According to DFT-PBEsol, held-flat layered hexagonal AlN with 6.25% O substituting on the anion sublattice and 2.08% charge-compensating vacancies on the cation sublattice (clamped to the wurtzite phase's (0001) plane at 0% biaxial strain, Al47N45O3 cell) (remark: not checked against measurements) has a lattice constant a of 3.114 Å and a lattice constant c of 4.385 Å.
At the HSE06 on r2SCAN+rVV10 geometries level, a polar o-phase (Pca21) HfO2 (100) film with 6 layers of metal ions and vacuum on both sides (polar c axis, coverage of 2 NH3 per 25 Å² on each face) (remark: not checked against measurements; it may have no barrier to the lower form; only metastable) shows a surface energy (mean of both faces, relative to the crystal and free NH3 at 0 K) of 0.6 J/m2.
According to HISS, a C dangling bond back-bonded to three Si atoms near the interface of SiO2 on the polar faces of 4H-SiC (model 3) (0.8 Å into the 4H-SiC from interface 2, the C face, (000-1), of 4H-SiC against SiO2, total charge 0, reaction: C-H → bare C + H on a nearby anion) (remark: one path at one site in one model; the end is hardly a minimum; the same calculation in HSE06 missed its lab check) has a reverse barrier of 0.01 eV and a reaction energy (final less initial state) of 3.11 eV.
At the r2SCAN on HSE06 geometries level, a Pt_Ga center in zinc-blende gallium arsenide (#216) (charge +1, spin 1, about Cs symmetry, nucleus: As with 4 Ga at 2.45 to 2.46 Å, 6.16 Å from the atom with the most spin, mean of 2 alike) (remark: the ground state is unsure; sensitive to the k-mesh) shows a net spin on the atom (in its Voronoi cell) of 0.027 electrons.
At the ωB97X-D3(BJ) level, the gas-phase reaction of SiHCl3 and Si(CH3)3(N(CH3)2) yielding SiHCl2N(CH3)2 and SiCl(CH3)3 shows a Si-Cl distance (reacting bond in the first reactant) of 2.03 Å, a Si-Cl Mayer bond order (reacting bond in the first reactant) of 1.22, a Hirshfeld charge on the Si in the first reactant of 0.35 e, a Si-N distance (reacting bond in the second reactant) of 1.74 Å, a Si-N Mayer bond order (reacting bond in the second reactant) of 1.07 and a Hirshfeld charge on the Si in the second reactant of 0.41 e.
According to DFT-PBEsol, the band of the Hf-O stretch of OH bonded to Hf (the higher in wavenumber of 2 such; one mode per cell) at the reacting site before the step Hf-O-H* + SiMe3(NMe2) → Hf-O-SiMe3* + HNMe2 (earlier: HfCl4 binds at O-H and loses Cl as HCl, then H2O replaces the grafted group's Cl with OH, releasing HCl (three times)) on α-cristobalite SiO2(101) slab bearing 4.9 single silanols (≡Si-OH) per square nanometer of surface (slab model with a cell area of 1.6 nm²) has a mean length of the stretching bonds of 1.918 Å.
According to r2SCAN on HSE06 geometries, the Cl_O–Mg_Zr complex in monoclinic zirconia (0 charge state, spin-1/2, at the O site with 3 Zr neighbors at an average distance of 2.09 Å, near-C1 symmetry) (remark: this charge is never the stable one) has a net spin on all the Cl atoms of 0.11 electrons, a net spin on all the Mg atoms of 0.00 electrons, a net spin on all the O atoms of 0.91 electrons and a net spin on all the Zr atoms of -0.02 electrons.
According to r2SCAN+rVV10 on rev-vdW-DF2 geometries, an ordered monolayer of the carboxylic acid C12H24O3 (R-COOH → RCOO* + ½ H2, R = 11-hydroxyundecyl) on clean Ir(111) (packing density 4.49 molecules/nm², 2 per supercell) (remark: this kind of calculation missed its lab check; such changes were mostly too negative) has a change in work function on coating of -2.33 eV.
At the r2SCAN on HSE06 geometries level, the La_Hf–La_Hf complex in hafnon (hafnium silicate) (charge 0, spin 1, about C1 symmetry, nucleus: La with 8 O at 2.27 to 2.52 Å, part of the defect, 6.05 Å from the atom with the most spin) (remark: the defect's images may have set the spin's place) shows a net spin on the atom (in its Voronoi cell) of 0.016 electrons.
According to PBEsol on r2SCAN geometries, the recoil ejection of Mo from the surface of monolayer MoS2 with Cl substituting for S at 2.9 per nm² (outward normal kick, Mo site with 4 Mo-S and 2 Mo-Cl bonds to the surface, 1.90 Å down from the uppermost atom, 1.40 nm² surface cell at 0 K) (remark: not checked against measurements) has a frozen-atom removal energy (to take neutral Mo far away with every atom frozen) of 10.55 eV.
At the RPBE//rev-vdW-DF2 level, the reaction Si2Cl6* → 2 SiCl3* on Si-terminated C54-TiSi2(111) precovered with 5.1 I per nm² (periodic surface cell of 1.36 square nanometres) (remark: the surface itself rearranges; the barrier may be too low, as DFT didn't follow the whole path) shows an energy of the transition state relative to the gas-phase reactant of 3.89 eV.
At the r2SCAN with HSE06 band edges level, a P_i center in cubic lanthanum oxide (under the most favourable growth conditions for the dopant, Δμ_P = -0.62 eV relative to the elemental phase) (remark: a lower state may be missing; an unsure finite-size correction; not checked against measurements) shows a formation energy with Fermi level at valence band top (charge +5) of -11.07 eV and a formation energy with Fermi level at valence band top (charge +4) of -7.87 eV.
According to a mean-field microkinetic model on r2SCAN+rVV10//rev-vdW-DF2 (worse than guessing on published processes), thermal ALD of ZrAl3 on Al-terminated D023-ZrAl3(110) from ZrCpCl3, then Al(CH3CH(CH2)CH3)3 (doses: 10 Pa for 2 s then 100 Pa for 10 s, with 5 s purges) (remark: this model missed its lab check; the model has no sink for the precursor's carbon, so any that stays limits growth; the cycles deposit an excess of the co-reactant's metal, with solid Al4C3 favoured; the co-reactant alone keeps depositing its own metal; not yet steady) has a net Al growth per cycle (300 °C) of 64000 atoms/nm² and a net Zr growth per cycle (300 °C) of 0.00 atoms/nm².
According to RPBE ΔSCF on r2SCAN+rVV10 geometries, a surface Pt atom (bonded to 9 Pt, and to N of the adsorbate; 0.4 Å above the adsorbate-free surface's top heavy atom; one of 3 alike) beside intact adsorbed HfCp(NMe2)3 on bare Pt(111) (coverage 0.94 per nm²) (remark: its lab check passed, but had no case like this) has a core-level Pt 4f7/2 binding energy (from the Fermi level, calibrated to one measured line) of 71.41 eV and a core-level Pt 4f7/2 binding-energy shift (relative to the substrate's own line) of 0.35 eV.
At the DFT-r2SCAN level, a Ta_C center in 4H-silicon carbide (4H polytype, Ta displaced from the quasi-cubic C site into a vacancy-interstitial-like configuration, q = +3) shows a displacement of Ta from the lattice site of 1.37 Å.
According to TASK on r2SCAN geometries, rutile GeO2 (P42/mnm) with Mo on 2.08% of the Ge sites (7.5×10²⁰ cm⁻³) (periodic array of neutral dopants, at the undoped r2SCAN lattice, no spin-orbit coupling) (remark: not checked against measurements) has a calculated mean energy of the third-lowest majority-spin impurity band in the gap (above the valence band edge) of 2.83 eV, a calculated bottom of the third-lowest majority-spin impurity band in the gap (above the valence band edge) of 2.83 eV, a calculated top of the third-lowest majority-spin impurity band in the gap (above the valence band edge) of 2.83 eV, a filling of the third-lowest majority-spin impurity band in the gap of 0.0 %, a share on Mo of the third-lowest majority-spin impurity band in the gap of 76 % and a share on Mo's neighbors of the third-lowest majority-spin impurity band in the gap of 21 %.